Simulation summary

Calculations on manganese cobalt boride (MnCo₁₀B₃) (Fm3̄m) with r²SCAN yield a field gradient Vzz (Mn) of 0.00 ×10²¹ V/m², a field gradient Vzz (B) of 0.13 ×10²¹ V/m², a field gradient's asymmetry (B) of 0.00, a quadrupole coupling size (B) of 0.124 MHz and a highest NQR line (B) of 0.062 MHz.
Calculations on cesium magnesium sulfide (Cs₂Mg₂S₃) (C2/m) with r²SCAN+rVV10 yield a field gradient Vzz (Cs) of -10.1 ×10²¹ V/m², a field gradient's asymmetry (Cs) of 0.81, a quadrupole coupling size (Cs) of 0.834 MHz, a highest NQR line (Cs) of 0.166 MHz, a field gradient Vzz (Mg) of -0.92 ×10²¹ V/m² and a field gradient's asymmetry (Mg) of 0.94.
With r²SCAN, we obtain for Pd₆AuZn₂ intermetallic (P4₂/mnm) a field gradient Vzz (Zn) of -0.79 ×10²¹ V/m², a field gradient's asymmetry (Zn) of 0.34, a quadrupole coupling size (Zn) of 2.34 MHz and a highest NQR line (Zn) of 0.688 MHz.
Calculations on TlCaTeBr (R3m) with r²SCAN+rVV10 yield a field gradient Vzz (Tl) of -5.92 ×10²¹ V/m², a field gradient's asymmetry (Tl) of 0.00, a field gradient Vzz (Ca) of 0.53 ×10²¹ V/m², a field gradient's asymmetry (Ca) of 0.00, a quadrupole coupling size (Ca) of 0.521 MHz and a highest NQR line (Ca) of 0.112 MHz.
Calculations on ZrNi₂Pt intermetallic (I4̄m2) with r²SCAN yield a field gradient Vzz (Zr) of -4.69 ×10²¹ V/m², a field gradient's asymmetry (Zr) of 0.00, a quadrupole coupling size (Zr) of 20.0 MHz and a highest NQR line (Zr) of 5.99 MHz.
Calculations on silver zinc scandium fluoride (Ag₂ZnScF₇) (Imm2) with r²SCAN yield a field gradient Vzz (Zn) of -2.93 ×10²¹ V/m², a field gradient's asymmetry (Zn) of 0.13, a quadrupole coupling size (Zn) of 8.65 MHz, a highest NQR line (Zn) of 2.58 MHz, a field gradient Vzz (Sc) of 2.56 ×10²¹ V/m² and a field gradient's asymmetry (Sc) of 0.48.
With r²SCAN+U, we obtain for strontium manganese iron oxide (Sr₂MnFeO₆) (Fm3̄m) a field gradient Vzz (Sr) of 0.00 ×10²¹ V/m², a field gradient Vzz (Mn) of 0.00 ×10²¹ V/m², a field gradient Vzz (Fe) of 0.00 ×10²¹ V/m², a field gradient Vzz (O) of 11.4 ×10²¹ V/m², a field gradient's asymmetry (O) of 0.00 and a quadrupole coupling size (O) of 7.03 MHz.
With r²SCAN, we obtain for La2YScS6 (P21/c) a field gradient Vzz (La) of -10.3 ×10²¹ V/m², a field gradient's asymmetry (La) of 0.45, a quadrupole coupling size (La) of 51.3 MHz, a highest NQR line (La) of 10.8 MHz, a field gradient Vzz (Y) of 2.38 ×10²¹ V/m² and a field gradient's asymmetry (Y) of 0.85.
Calculations on FePd8Zn2 (Immm) with r²SCAN yield a field gradient Vzz (Fe) of 1.31 ×10²¹ V/m², a field gradient's asymmetry (Fe) of 0.87, a field gradient Vzz (Zn) of 0.60 ×10²¹ V/m², a field gradient's asymmetry (Zn) of 0.81, a quadrupole coupling size (Zn) of 1.78 MHz and a highest NQR line (Zn) of 0.485 MHz.
Calculations on monoclinic LiErO₂ with r²SCAN yield a field gradient Vzz (Li) of 0.34 ×10²¹ V/m², a field gradient's asymmetry (Li) of 0.98, a quadrupole coupling size (Li) of 0.330 MHz and a highest NQR line (Li) of 0.190 MHz.
With r²SCAN+rVV10, we obtain for C12H6N18ORb2 (C2/c) a field gradient Vzz (Rb) of -3.92 ×10²¹ V/m², a field gradient's asymmetry (Rb) of 0.43, a quadrupole coupling size (Rb) of 12.6 MHz, a highest NQR line (Rb) of 6.52 MHz, a field gradient Vzz (O) of -13.8 ×10²¹ V/m² and a field gradient's asymmetry (O) of 0.83.
Calculations on V2RhPd2 (I4/mmm) with r²SCAN yield a field gradient Vzz (V) of 2.31 ×10²¹ V/m², a field gradient's asymmetry (V) of 0.01, a quadrupole coupling size (V) of 2.90 MHz, a highest NQR line (V) of 0.622 MHz, a field gradient Vzz (Rh) of 4.48 ×10²¹ V/m² and a field gradient's asymmetry (Rh) of 0.02.
Calculations on Ti₂FeNiPd₂Al₂ (P4̄m2) with r²SCAN yield a field gradient Vzz (Ti) of -0.77 ×10²¹ V/m², a field gradient's asymmetry (Ti) of 0.87, a quadrupole coupling size (Ti) of 4.58 MHz, a highest NQR line (Ti) of 0.901 MHz, a field gradient Vzz (Fe) of -0.09 ×10²¹ V/m² and a field gradient's asymmetry (Fe) of 0.00.
Calculations on Zr₄MoNi intermetallic (F4̄3m) with r²SCAN yield a field gradient Vzz (Mo) of 1.39 ×10²¹ V/m², a field gradient's asymmetry (Mo) of 0.00, a quadrupole coupling size (Mo) of 0.740 MHz, a highest NQR line (Mo) of 0.222 MHz, a field gradient Vzz (Ni) of 7.33 ×10²¹ V/m² and a field gradient's asymmetry (Ni) of 0.00.
Calculations on Ca₆Pb₂NH (Fm3̄m) with r²SCAN yield a field gradient Vzz (Ca) of -2.62 ×10²¹ V/m², a field gradient's asymmetry (Ca) of 0.00, a quadrupole coupling size (Ca) of 2.58 MHz, a highest NQR line (Ca) of 0.553 MHz, a field gradient Vzz (Pb) of 0.00 ×10²¹ V/m² and a field gradient Vzz (N) of 0.00 ×10²¹ V/m².
With r²SCAN, we obtain for TiNiP (P-62m) a field gradient Vzz (Ti) of -1.94 ×10²¹ V/m², a field gradient's asymmetry (Ti) of 0.02, a quadrupole coupling size (Ti) of 11.6 MHz, a highest NQR line (Ti) of 2.48 MHz, a field gradient Vzz (Ni) of 1.06 ×10²¹ V/m² and a field gradient's asymmetry (Ni) of 0.19.